DFT results

| Compound | Symmetry | Method | Result |
|---|---|---|---|
| Zr5CuSn3 | P63/mcm, No. 193 | r2SCAN | rms displacement along one axis at 298 K (Zr) 0.080 Å; rms displacement along one axis at 298 K (Cu) 0.126 Å; rms displacement along one axis at 298 K (Sn) 0.078 Å |
| Ba2MnO4 | I4/mmm, No. 139 | r²SCAN+U | rms displacement along one axis at 298 K (Ba) 0.071 Å; rms displacement along one axis at 298 K (Mn) 0.070 Å; rms displacement along one axis at 298 K (O) 0.084 Å |
| BaInGaF6 | P3m1, No. 156 | r2SCAN | rms displacement along one axis at 298 K (Ba) 0.118 Å; rms displacement along one axis at 298 K (In) 0.144 Å; rms displacement along one axis at 298 K (Ga) 0.098 Å; rms displacement along one axis at 298 K (F) 0.139 Å |
| SrGeO3 | C2/c | r2SCAN | rms displacement along one axis at 298 K (Sr) 0.104 Å; rms displacement along one axis at 298 K (Ge) 0.082 Å; rms displacement along one axis at 298 K (O) 0.110 Å |
| LaPS | Pnma | r2SCAN | rms displacement along one axis at 298 K (La) 0.078 Å; rms displacement along one axis at 298 K (P) 0.088 Å; rms displacement along one axis at 298 K (S) 0.084 Å |
| Zn2GaCr3Te8 | R-3m, No. 166 | r²SCAN+rVV10 | rms displacement along one axis at 298 K (Zn) 0.109 Å; rms displacement along one axis at 298 K (Ga) 0.122 Å; rms displacement along one axis at 298 K (Cr) 0.089 Å; rms displacement along one axis at 298 K (Te) 0.092 Å |
| VSiO3 | C2/c, No. 15 | r²SCAN+U | rms displacement along one axis at 298 K (V) 0.063 Å; rms displacement along one axis at 298 K (Si) 0.058 Å; rms displacement along one axis at 298 K (O) 0.072 Å |
| Na2MgGeO4 | Pc, No. 7 | r2SCAN | rms displacement along one axis at 298 K (Na) 0.115 Å; rms displacement along one axis at 298 K (Mg) 0.086 Å; rms displacement along one axis at 298 K (Ge) 0.077 Å; rms displacement along one axis at 298 K (O) 0.100 Å |